Computed values

SevenNet-0 (machine-learned potential) run on tetragonal BaSrZr2O6 (space group I-42m) finished: volume per atom = 14.9 Å³ per atom
PBE+D3 run on BiSbSeTe2 (space group R3m), sheet, 2 layers finished: calculated minimum direct energy gap = 0.491 eV
PET-OMat-S (machine-learned potential) run on orthorhombic Ta3Ge2Si4 (space group C222) finished: bulk modulus B0 = 170 GPa
mBJ run on trigonal Ga3As2Sb (space group P3m1), Si-for-As substitution (SiAs) (site 1 of 2), 1 in 8 finished: calculated largest spacing between adjacent energy levels near the Fermi level = 0.556 eV, calculated energy of the lowest unoccupied state relative to the highest occupied state = 0.000 eV
MS2 run on rock-salt AlAs (space group Fm-3m), (001) surface, 13.1 Å film finished: electronic DOS in a window of about ±0.2 eV centered on the Fermi energy = 0.388 states/eV per atom
GGA-PBE run on Si clathrate VIII finished: unit cell dimension a = 10.11 angstrom
PET-MAD-S 1.6 (machine-learned potential) run on trigonal K2GeF6, (10-10) facet, 14.6 Å film finished: surface energy γ = 0.27 J m-2
SevenNet-l3i5 (machine-learned potential) run on monoclinic TaNb3O10 (space group Cm) (remark: doubtful: the cell and its end members may not have kept one structure) finished: ΔE_mix vs. Cmmm Ta2O5 and Cmmm Nb2O5 = -0.718 meV atom⁻¹